DFT results

Formula & Space group & System & Theory & Result \\
\hline
PtZn3 & I4/mmm & - & PBEsol + spin-orbit coupling & electron-phonon resistivity at 300 K 11 μΩ·cm \\
HfSnS4 & P2/m & - & r2SCAN+rVV10 & specific isochoric heat capacity cv at T = 298 K 0.320 J/g·K \\
BaIrGe3 & I4mm & - & PBEsol + spin-orbit coupling & energy below which phonons contribute half of the electrical resistivity at 77 K 12 meV \\
VCoSi & F-43m & - & r²SCAN & phonon cutoff frequency 426 cm^-1; highest longitudinal-optic mode frequency at the Brillouin zone centre 422 cm^-1; average phonon frequency 293 cm^-1; Debye temperature ΘD based on the mean phonon frequency ⟨ω⟩ 562 K; maximum phonon gap width Δω_max 27 cm^-1; zero-point energy 54.5 meV per atom \\
GaRuF6 & R-3 & - & r²SCAN & Ga RMS displacement per axis at 298 K 0.076 Å; Ru RMS displacement per axis at 298 K 0.070 Å; F RMS displacement per axis at 298 K 0.102 Å \\
Ba2HOAt & C2/m & - & r2SCAN+rVV10 & lattice vibrational free energy at 50 K 48 meV per atom; lattice vibrational free energy at 100 K 41 meV per atom; lattice vibrational free energy at 200 K 17 meV per atom; lattice vibrational free energy at 298 K -16 meV per atom; lattice vibrational free energy at 600 K -156 meV per atom; lattice vibrational free energy at 1000 K -398 meV per atom \\
RhHg2 & P4/mmm & - & r²SCAN & lattice vibrational free energy at 50 K 18 meV per atom; lattice vibrational free energy at 100 K 10 meV per atom; lattice vibrational free energy at 200 K -20 meV per atom; lattice vibrational free energy at 298 K -62 meV per atom; lattice vibrational free energy at 600 K -235 meV per atom; lattice vibrational free energy at 1000 K -524 meV per atom \\
ZnSiP & C2/m & at 600 K & r²SCAN & lattice contribution to the thermal conductivity along a within one grain of size 100 nm 6.3 W/m·K; phonon thermal conductivity in the b direction inside one 100 nm grain 7.1 W/m·K; c-axis κph within one 100 nm crystallite 1.5 W/m·K \\